Calculated properties

RhBi/6H-SiC(000-1) interface by r²SCAN with HSE06 band edges (remark: this method failed its lab check) -> electron barrier 1.13 eV, hole barrier 1.77 eV
CoSi/Si(110) interface, with Te segregation by r2SCAN meta-GGA -> interface energy 1.71 J/m²